r²SCAN with half a core hole run on amorphous InGaZnO_x (In/Ga/Zn molar ratio 5/1/6), O atom (neighbours Zn at 1.95 Å (which has 4 O), Zn at 1.95 Å (4 O), In at 2.12 Å (5 O), Zn at 2.14 Å (5 O)), defect-free, quenched sample 4, 1 eV broadening, energy scale calibrated to ZnO's measured peak (remark: not checked against measurements; a learned potential made the glass) finished: peak absorption cross section at the oxygen K edge (1st peak out of 2) = 1.06 Mb, O K-edge absorption cross section at the 2nd of 2 peaks = 0.68 Mb
RPBE run on blue gold (AuIn2) (remark: not checked against measurements) finished: SF, summed over both spins = 25.4 Å⁻², vF (Fermi-surface average) = 11.8 ×10⁵ m/s, density of states at the Fermi level = 0.359 states/(eV atom)